Simulation summary

amorphous multicomponent oxide with In, Ga and Zn cations in a mole ratio of 10:1:1, H atom (of a hydroxyl; nearest O at 0.990 and 1.79 Å; its O has Zn at 2.00 Å (which has 5 O), In at 2.24 Å (6 O), In at 2.32 Å (6 O)) at interstitial H (charge +1; as a hydroxyl; nearest metals Zn at 2.5 Å, In at 2.8 Å, In at 2.9 Å, In at 3.0 Å and In at 3.0 Å) | r2SCAN meta-GGA (remark: such values missed their lab check, which had only other elements; a learned potential made the glass; the structure isn't a minimum in HSE06; includes a lasting rearrangement of the glass) | ²H quadrupolar coupling constant (C_Q) 0.219 MHz | electric field gradient asymmetry parameter 0.04
α-cristobalite SiO2(101) with 4.9 single silanols per nm², gain peak (mostly the scissor of CH2 bonded to two C) in the infrared difference spectrum (after less before, reacting groups only, field normal to the surface, 20 cm-1 line width) of the step O-H* + Ir(MeCp)(chd) → O-Ir(chd)* + MeCpH (chd = 1,3-cyclohexadiene), 1.6 nm² cell | r2SCAN+rVV10 (remark: not checked against measurements; the product may have lower forms) | integrated absorption intensity A gained per cell, as for one IR line of equal height 1.5 km/mol
aqueous acid hydrolysis of the Si-H bond of Si(SiH₃)₂(OH)-H, a cluster model of silicon, with H₃O⁺, 3 extra explicit H2O, [etchant] = 1 M, direct route, no adduct | PBE0-D3(BJ)/SMD//B3LYP-D4 (remark: this method missed its lab check; the change with temperature is unreliable; probably too high, as the hydronium must stay beside the bond) | log₁₀(k_TST/s⁻¹) per bond (80 °C, [etchant] = 1 M) -4.7 | log₁₀(k_TST/s⁻¹) per bond (160 °C, [etchant] = 1 M) -3.1
bare (101̄0)-oriented GaN surface, ordered monolayer of the phosphonic acid C7H9O3P (R-PO(OH)2 → RPO3H* + H*, R = benzyl, H* on a surface anion), 2.43 × 10¹⁴ molecules/cm², 2 per cell | rev-vdW-DF2 (remark: this kind of calculation missed its lab check; such changes were mostly too negative; protons moved, so the layer isn't quite the equation's product) | work function shift relative to the uncoated surface, from the vacuum potential step in the absence of band bending 0.31 eV
non-crystalline InGaZnO₄ formed by cooling at 3 kelvin per picosecond, O atom (bonded to 2 In and 2 Zn; to 1 In and 2 Zn without the defect; 2.53 Å from the defect) at an O vacancy with one H 2.2 Å away (charge -1; as H on metal; the missing O was bonded to 1 In, 1 Ga and 2 Zn; the metals nearest to the vacant site are Ga at 1.7 Å, Zn at 1.8 Å, Zn at 2.3 Å, In at 2.4 Å and Zn at 2.9 Å) | r2SCAN meta-GGA (remark: not checked against measurements; a learned potential made the glass; metals trap two of the electrons, and in HSE06 such forms are almost never as stable as charge +1; without the cell's charged background, about 0.2 eV higher per unit of positive charge; with the core hole its sign may differ) | initial-state ΔBE(O 1s) vs. the O mean in the defect-free film -0.20 eV | O 1s binding energy shift without final-state effects, relative to the same atom in the absence of the defect 0.07 eV
IrCl adsorbed on the Ir(111) surface precovered with 3.9 × 10^14 N atoms/cm², lateral cell area: 1.03 nm² | optB88-vdW//rev-vdW-DF2 (remark: the same calculation in rev-vdW-DF2 missed its lab check on clean surfaces) | formation energy w.r.t. Ir(s) + HCl(g) + H₂(g) 0.43 eV | weakening of adsorption relative to the clean surface (positive if weaker) 0.53 eV
antiparallel bilayer of CdI2-type ZnBr2 on SnS2 sliding from AbC AcB to AbC BaC stacking, stacking order: bottom → top, anions: uppercase, in-plane lattices: strained to match | rev-vdW-DF2 (remark: not checked against measurements) | unit cell length a 3.702 Å | change in the electrostatic potential discontinuity, top-side minus bottom-side vacuum -24.8 mV | magnitude of ΔP_2D/2 on switching (out-of-plane dipole per unit area) 0.110 pC/m
non-crystalline In-Ga oxide of metal composition In:Ga = 1:1, O atom (bonded to 1 In and 2 Ga; 3.66 Å from the defect) at an O vacancy with one H 2.4 Å away (charge -1; as H on metal; the missing O was bonded to 1 In and 2 Ga; the metals nearest to the vacant site are Ga at 1.3 Å, In at 1.9 Å, Ga at 2.2 Å, Ga at 3.6 Å and In at 3.6 Å) | LAK on r2SCAN geometries (remark: such values missed their lab check; a learned potential made the glass; metals trap two of the electrons, and in HSE06 such forms are almost never as stable as charge +1) | C_Q (e²qQ/h) of ¹⁷O 4.22 MHz
rhombohedral perovskite LaAlO₃, La vacancy defect complexed with a Si atom occupying an Al lattice site, lowest-energy configuration for each charge state | HSE06 hybrid DFT (remark: rough, as the host's stress is far from linear; it may have changed its form; not checked against measurements) | formation enthalpy change of the defect in charge state -2 with -2% equibiaxial strain in the (001) plane, Fermi energy at the valence-band edge -392 meV
amorphous multicomponent oxide with In, Ga and Zn cations in a mole ratio of 1:1:4, O atom (bonded to 1 In and 3 Zn; 3.93 Å from the defect) at interstitial H (charge -1; as a hydroxyl; nearest metals Zn at 2.4 Å, Ga at 2.6 Å, Zn at 2.6 Å, Ga at 2.7 Å and Zn at 2.8 Å) | r2SCAN meta-GGA (remark: not checked against measurements; a learned potential made the glass; the structure isn't a minimum in HSE06; it may ionize in a larger cell; metals trap two of the electrons, and in HSE06 such forms are almost never as stable as charge +1; includes a lasting rearrangement of the glass; without the cell's charged background, about 0.2 eV higher per unit of positive charge; with the core hole its sign may differ) | initial-state ΔBE(O 1s) vs. the O mean in the defect-free film 0.15 eV | O 1s binding energy shift without final-state effects, relative to the same atom in the absence of the defect -0.09 eV
short-circuited Pd(001)/PbZr₀.₅Ti₀.₅O₃(001)/Pd(001) capacitor with a tetragonal P4mm film, 16 cation planes thick, ending in (Zr,Ti)O2 below and PbO above, ordered alloy, fcc Pd strained to fit the film, single domain, polarized away from the top interface | PBEsol on r2SCAN+rVV10 geometries (remark: the same calculation in HSE06 missed its lab check; an interface reacted) | E_C − E_F at the interface that the polarisation points away from 1.54 eV | electron Schottky barrier height with polarization pointing toward the interface 0.38 eV | hole injection barrier at the electrode from which the polarization points away 0.87 eV | Φ_p (P pointing toward the interface) 2.02 eV
Hf₀.₅Zr₀.₅O₂:(Ba,Ta) in the polar Pca2₁ phase, on 6.25% and 12.5% of cation sites respectively, stress-free, one Hf₁₃Zr₁₃Ta₄Ba₂O₆₄ SQS, homogeneous ferroelectric reversal along the tetragonal-mediated path | r2SCAN+rVV10 (remark: this method missed its lab check; real films switch at far lower fields) | intrinsic coercive field from the maximum slope of the switching path, forward 12.5 MV/cm | intrinsic coercive field from the maximum slope of the switching path, backward 13.6 MV/cm
m-HfO₂, interstitial Li complexed with a Sn atom occupying a Hf lattice site, charge 0, spin 1/2, about C1 symmetry, nucleus: O with 2 Hf at 2.03 to 2.12 Å, 1 Sn at 2.18 Å and 1 Li at 2.21 Å, 2.18 Å from the atom with the most spin | HSE06 hybrid DFT (remark: this charge is never the stable one) | net p-electron spin within the atom's projector augmented-wave sphere 0.057 electrons
Al₂SiO₅ with an amorphous structure, reaction Al-O + HBr → Al-Br + H-O of one molecule with one Al-O bond, one scissile bond of 2.09 Å picked for a low-energy TS, attacked Al centre bearing 5 O, departing O bearing 1 Si and 2 Al at 92° and 132° to the scissile bond | rev-vdW-DF2 on r2SCAN+rVV10 geometries (remark: barely checked against measurements; a learned potential made the glass; probably about 0.2 eV too low, to judge by coupled cluster on molecules; the search is unsure in glasses with a metal) | energy of the activated complex relative to the free gas and the bare glass 0.23 eV | activation energy relative to the molecule's lowest-energy state next to the bond 0.77 eV
amorphous In-Ga-Zn oxide (In:Ga:Zn = 1:3:6), O atom (bonded to 1 Ga and 3 Zn; 3.13 Å from the defect) at an O vacancy holding two H (charge 0; as two H on metals; the missing O was bonded to 4 Zn; nearest metals Zn at 1.8 Å, Zn at 2.1 Å, Zn at 2.4 Å, Zn at 2.8 Å and Ga at 3.4 Å) | r2SCAN meta-GGA (remark: such values missed their lab check; a learned potential made the glass) | C_Q (e²qQ/h) of ¹⁷O 2.74 MHz | electric field gradient asymmetry parameter 0.37
cubic BN, vanadium atom occupying a B lattice site, charge -1, spin 3/2, about C3v symmetry, nucleus: N with 3 B at 1.50 Å and 1 V at 1.85 Å, 1.85 Å from the atom with the most spin | HSE06 hybrid DFT | ¹⁴N isotropic hyperfine coupling constant -2.13 MHz | axial part b of the ¹⁴N hyperfine interaction (A∥ = a_iso + 2b) 0.64 MHz | ¹⁴N quadrupole coupling constant e²qQ/h -3.48 MHz | asymmetry parameter η 0.00 | integrated spin magnetization in the atom's Voronoi volume 0.046 electrons | spin-up minus spin-down s occupation in the atom's PAW sphere -0.002 electrons